DFT results

[DFT (r2SCAN)] NaSbBr2F4 in P42/m: theoretical density = 3.66 g cm⁻³, formation energy with respect to competing phases = 24 meV/atom, cohesive energy of the solid = 3.29 eV atom⁻¹
[r2SCAN with independent particles and HSE06's gap] Au5Na3K2H15 in Fmmm: theoretical maximum solar cell efficiency for a film 50 nm thick = 24.9 %
[r2SCAN+rVV10] NbOBr2 (niobium oxide dibromide) in C2: effective hole mass mh* along the direction of largest mass = 31.763 m0, energy separation between the highest and second-highest valence bands at the VBM k-point = 1.51 eV, avg. intralayer electron eff. mass = 0.69 m0
[r2SCAN+rVV10, from the optical spectrum] Rh2CsGe2 in I4/mmm, wavelength: 633, thickness: 10: plasma frequency of the Drude term = 3.34 eV
[r2SCAN+rVV10] CsBSe2 in C2/c: E_form = -0.79 eV atom⁻¹
[DFT (r2SCAN)] Ir4Na3Ge4 in I-43m: magnetic moment per atom = 0.00 Bohr magnetons per atom
[HSE06+D3] YI3 (yttrium(III) iodide) in R-3: E_form = -1.61 eV atom⁻¹; vs lab value: formation enthalpy = -147.4 kcal/mol (298 K)
[DFT (r2SCAN)] ZnIn2S4 in P63mc: CBM effective mass = 0.20 m0
[DFT (r2SCAN)] PdCuZn in P4mm: theoretical density = 9.92 g cm⁻³, cohesive energy of the solid = 3.49 eV atom⁻¹, N(EF) = 0.288 per eV per atom
[r2SCAN, of the electrons alone] Ba2SrCl6 in I4/mmm: birefringence Δn = 0.004, refraction index = 1.675
[DFT (PBE)] Cd3Ca2 in P4/mbm: theoretical density = 4.87 g cm⁻³, formation energy with respect to competing phases = 62 meV/atom, cohesive energy of the solid = 1.50 eV atom⁻¹, N(EF) = 0.74 per eV per atom
[DFT (r2SCAN)] Li10Zn4O9 in P42/nmc: magnetic moment per atom = 0.00 Bohr magnetons per atom
[r2SCAN+rVV10] NbCuK2Se4 in Fddd: computed E_gap = 1.86 eV
[DFT (r2SCAN)] RhAsS in Pca21: theoretical density = 7.11 g cm⁻³, formation energy with respect to competing phases = -176 meV/atom, cohesive energy of the solid = 4.50 eV atom⁻¹; vs lab value: RhAsS (pyrite-type derivative): density = 7.22 g/cm³ (298 K, X-ray density)
[r2SCAN+rVV10] MnI2 (manganese iodide) in I-42d: magnetic moment per atom = 0.00 Bohr magnetons per atom
[DFT (r2SCAN)] LiAuAs2I8 in C2: magnetic moment per atom = 0.00 Bohr magnetons per atom
[DFT (PBEsol)] SeO2 (selenium(IV) oxide) in Cc: theoretical density = 4.06 g cm⁻³; vs lab value: SeO2 (selenolite, P42/mbc): density = 4.16 g/cm³ (calculated from X-ray cell)
[r2SCAN+rVV10] SnBi2Se4 in C2/m: magnetic moment per atom = 0.00 Bohr magnetons per atom
[r2SCAN+rVV10] TiLa3Sb5 in P63/mcm: maximum plasma frequency over all directions = 4.53 eV, plasma frequency anisotropy (ωp,max − ωp,min) = 2.57 eV
[Boltzmann equation in PET-MAD, on a structure that the potential relaxed and DFT didn't] CdK4Sb2 in R-3m, temperature: 300: coherence fraction κC/κL at 300 K (MLIP, BTE) = 8 %, Γ_4ph/Γ_total of heat-carrying modes (300 K, BTE, ML potential) = 12 %, phonon mean free path at 50% cumulative lattice thermal conductivity at 300 K (BTE, machine-learning potential) = 16.6 nm
[isotropic Eliashberg theory in PBEsol] SnBa in Cmcm: Tc (isotropic Migdal–Eliashberg) = 0.0 K
[r2SCAN+rVV10] PbLaCuS3 in Cmcm: min. optical phonon freq. (Γ point) = 2 cm-1, highest zone-centre phonon wavenumber with the longitudinal-optical (LO) correction = 296 cm-1
[DFT (r2SCAN)] PbNi2Tb in Fm-3m: theoretical density = 11.52 g cm⁻³, formation energy with respect to competing phases = 156 meV/atom, N(EF) = 0.72 per eV per atom
[DFT (r2SCAN)] CoLiF4 in Cmmm: computed minimum direct band gap = 1.49 eV